DFT results

According to DFT (PBEsol), the (100) surface of FeCo3Pd3 (space group Imm2) (6.6 Å film) has an average nearest-neighbor distance of 2.454 Å, a slab thickness between the outermost nuclei of 5.396 Å and a shortest interatomic contact of 2.344 Å.

At the HSE06 hybrid DFT level, a film with its surfaces parallel to the (10-11) planes of CoNi2Al2 intermetallic (about 9 Å thick (on the ordered crystal's own axes), with Si for the outermost Al) shows a mean density of states in a window of roughly ±0.2 eV centred on EF of 0.244 states/eV per atom, a DOS spin polarization near EF of 10.86 % and a maximum spin magnetic moment on a single atom of 1.621 μB.

According to r²SCAN+D3(BJ), a neutral Rb-on-Ag antisite defect (Rb_Ag) in rubidium silver fluoride RbAgF2 (space group R-3m, rhombohedral) (28-atom cell) has a calculated largest energy gap near the Fermi level of 2.918 eV and a calculated energy separation between the highest filled and lowest empty states of 2.918 eV.

At the r2SCAN meta-GGA level, Zn substituting for Pt (Zn_Pt) (next to 3 Ga, 4 Pt and 4 Y) in Y2Pt4InGa intermetallic (space group P-3m1, trigonal) (25% Zn) shows a unit-cell parameter a of 4.502 Å, a lattice parameter c of 8.936 Å, an average of the 11 shortest interatomic distances from the doping site of 2.912 Å and a volumetric strain based on volume per atom of 0.755 %.

At the r2SCAN meta-GGA level, a neutral missing Si atom (v_Si) (site 1 of 5) in Ge10Si5C (space group P1, triclinic) (32-atom cell, from the pure elements) shows a formation enthalpy of 2.6 eV.

At the PBEsol+D3 level, Bi2S3O12 (space group C2/c) (remark: doubtful: it includes the strain energy of another functional's geometry) shows a heat of formation of -1.5 eV/atom. When Bi2S3O12 (phase not stated) is measured, the formation enthalpy is -607.1 kcal/mol (298 K).

At the r2SCAN meta-GGA level, the (110) surface of V5Cr4Ni (space group P4/mmm) (6.1 Å film) shows a surface formation energy of 3.1 J/m^2.

At the HSE06 hybrid DFT level, Sc4RhZnGa2 (space group R-3m) shows a mean density of states in a window of roughly ±0.4 eV centred on EF of 0.380 states/eV per atom.

According to DFT (PBEsol), a film with its surfaces parallel to the (100) planes of potassium manganese trifluoride (KMnF3) (about 9 Å thick, with Cl for the outermost F) has a maximum spin magnetic moment on a single atom of 4.338 μB.

According to DFT (PBEsol), TlSe-type InGaTe2 has an elastic constant C44 of 21.90 GPa, a Poisson's ratio νH in the Hill approximation of 0.237, a vL (polycrystal) of 2.957 km/s, an isotropic aggregate VS of 1.736 km/s and a Debye temperature (elastic) of 188.0 K.

At the PET-OMat-S (machine-learned potential) level, Co6Pd3PtNi6 intermetallic (space group Fmm2, orthorhombic) shows a heat of formation of 0.0 eV/atom.

According to r2SCAN meta-GGA, AuInSn intermetallic (space group F-43m, cubic) (remark: doubtful) has a mean density of states in a window of roughly ±0.4 eV centred on EF of 0.298 states/eV per atom.

At the r2SCAN meta-GGA level, the Ag2ZnSiO4 (100) surface (space group I-4, tetragonal) (4.9 Å film) shows an electron affinity of 3.6 eV.

According to HSE06 hybrid DFT, a (110)-oriented surface of TiAu3Zn2 intermetallic (space group P4/mmm, tetragonal) (6.5 Å film) has a magnetic moment per atom of 0.2 μB/atom.

At the r²SCAN+D3(BJ)-ATM level, InTeS2 (space group R-3m, rhombohedral) shows an average volume per atom of 25 Å3/atom.

At the AM05 level, Zr substituting for Ru (Zr_Ru) in RuAl2 intermetallic (space group I4/mmm, tetragonal) (1 in 9) (remark: doubtful: it includes the strain energy of another functional's geometry) shows an energy of substitution of 3.1 eV.

According to DFT-LDA, a neutral Sn-on-Te antisite defect (Sn_Te) (next to 2 Hg, 1 Pb and 3 Sn) in lead tin mercury telluride Pb2Sn3HgTe6 (space group P-1, triclinic) (36-atom cell, from the pure elements) has a formation enthalpy of 0.8 eV.

According to HSE06 hybrid DFT, a neutral Sc-on-Ni antisite defect (Sc_Ni) in Sc3NiCu2 intermetallic (space group Cmmm, orthorhombic) (24-atom cell, from the pure elements) (remark: doubtful: it includes the strain energy of another functional's geometry) has a formation enthalpy of 2.5 eV.

At the r2SCAN meta-GGA level, Ti substituting for Bi (Ti_Bi) in strontium bismuth oxide SrBi2O6 (space group P-31m, trigonal) (1 in 6) shows a unit-cell parameter a of 5.518 Å, a lattice parameter c of 5.345 Å, an average of the 6 shortest interatomic distances from the doping site of 1.972 Å and a volumetric strain based on volume per atom of -2.284 %.

According to LAK, a neutral As-on-Sb antisite (site 3 of 4) in InGa4AsSb4 (space group Cm) (30-atom cell) has a calculated largest energy gap near the Fermi level of 0.299 eV and a calculated energy separation between the highest filled and lowest empty states of 0.299 eV.

At the mBEEF level, a neutral missing Cs atom (v_Cs) in cesium indium chromium iodide Cs2InCrI6 (space group Fm-3m, cubic) (40-atom cell) (remark: not the ground state; doubtful: the moment doesn't fit the electron count, so bands are partly filled on this k-mesh) shows a total spin magnetic moment of the cell of 12 μB and a maximum spin magnetic moment on a single atom of 3.334 μB.

According to DFT (PBEsol), the tungsten arsenide WAs (space group Cmcm, orthorhombic) has a calculated band gap Eg of 0.0 eV.

At the HSE06 hybrid DFT level, Ga substituting for Cd (Ga_Cd) in cesium cadmium bromide Cs3CdBr5 (space group I4/mcm, tetragonal) (1 in 4) shows a calculated largest energy gap near the Fermi level of 2.293 eV, a calculated energy separation between the highest filled and lowest empty states of 1.111 eV, a total spin magnetic moment of the cell of 1 μB and a maximum spin magnetic moment on a single atom of 0.323 μB.

According to r2SCAN meta-GGA, Sc substituting for Y (Sc_Y) (next to 1 Bi, 2 P and 3 Te) in Y6BiP2Te3 (space group P-1, triclinic) (1 in 18) has a mean density of states in a window of roughly ±0.4 eV centred on EF of 0.329 states/eV per atom.

According to r2SCAN meta-GGA, a (010)-oriented surface of Ca2Ni intermetallic (space group Pnma, orthorhombic) (9.9 Å film) has a calculated band gap Eg of 0.0 eV.

According to DD-r²SCANH, Ag2SeS3 (space group Cc, monoclinic) has a calculated band gap Eg of 2.6 eV.

According to DFT (PBEsol), a (010)-oriented surface of gold tin antimonide AuSn4Sb (space group C2/c, monoclinic) (8.7 Å film) has an average nearest-neighbor distance of 2.932 Å, a slab thickness between the outermost nuclei of 6.361 Å and a shortest interatomic contact of 2.877 Å.

At the r2SCAN meta-GGA level, a (101)-oriented surface of La5Ag4Cu intermetallic (space group P4/mmm, tetragonal) (3.6 Å film) shows an electron work function of 3.2 eV.

At the DFT-LDA level, the Be2SnSiP4 (100) surface (space group I-4, tetragonal) (10.5 Å film) (remark: doubtful: it includes the strain energy of another functional's geometry) shows a surface formation energy of 1.3 J/m^2.

According to DFT (PBEsol), ScRuPtSn intermetallic (space group I-4m2, tetragonal) has a heat of formation of -0.7 eV/atom.

According to r²SCAN+rVV10, Mg substituting for Ge (Mg_Ge) in germanium(IV) sulfide (GeS2) (space group P42/nmc, tetragonal) (1 in 8) (remark: doubtful: it includes the strain energy of another functional's geometry) has an energy of substitution of 0.1 eV.

According to HSE06 hybrid DFT, BaPbF6 (space group R-3) has a heat of formation of -2.8 eV/atom.